First-principles data

Q: What does r2SCAN+rVV10 give for a suspended 6-cation-layer-thick TiO2 membrane cut parallel to the (101) plane of anatase (I41/amd) (2x1 cell, bare film, La-doped at 1 Ti sites with 1 interstitial H, cell area 39 Å², dopants in the central layers) (remark: not checked against measurements)?
A: The dopant-induced mean bond-vector change of cation layer 1 (counted from each surface and averaged over both faces) is 0.03 Å, the dopant-induced mean bond-vector change of cation layer 2 (counted from each surface and averaged over both faces) is 0.08 Å and the dopant-induced mean bond-vector change of cation layer 3 (counted from each surface and averaged over both faces) is 0.47 Å.

Task: estimate the r2SCAN+rVV10 result for an m-Hf0.5Zr0.5O2 (001) slab in vacuum (P21/c, 6 cation layers) (Hf–Zr plane-alternated film, 2×1 periodicity, bare, 2 La_Hf and 1 V_O per cell of area 53 Å², dopants in the second cation layer on the lower-vacuum-level side of the undoped film) (remark: not checked against measurements; the doped film is only metastable).
Answer: average change in bond vectors upon doping, cation layer 1 counted from the side whose vacuum level is higher before doping 0.04 Å, average change in bond vectors upon doping, cation layer 2 counted from the side whose vacuum level is higher before doping 0.04 Å, average change in bond vectors upon doping, cation layer 3 counted from the side whose vacuum level is higher before doping 0.08 Å, average change in bond vectors upon doping, cation layer 4 counted from the side whose vacuum level is higher before doping 0.24 Å, average change in bond vectors upon doping, cation layer 5 counted from the side whose vacuum level is higher before doping 0.71 Å and average change in bond vectors upon doping, cation layer 6 counted from the side whose vacuum level is higher before doping 0.51 Å